When monoclinic strontium bismuth bromide (Sr4BiBr5) (C2/m) is calculated with DFT (r2SCAN), the electron effective mass m* is 0.37 m_0.
We ran DFT (r2SCAN) on TiRuSi (Pnma) and found that its electronic density of states near the Fermi level (within about 0.4 eV) is 0.443 states/eV per atom.
When orthorhombic InAlBP3 (Imm2) is calculated with SevenNet-l3i5+D3(BJ) (machine-learned potential) (remark: doubtful: it relaxed to a cell whose proportions differ from the given one's by over 8%), the E_f is -0.20 eV/atom.
When a slab cut parallel to the (11-20) plane of copper iridium sulfide (CuIrS2) (slab thickness of about 14 Å, indexed in the ordered cell, Ir atoms nearest the surface replaced with Rh) is calculated with optPBE-vdW, the electron affinity χ is 5.28 eV.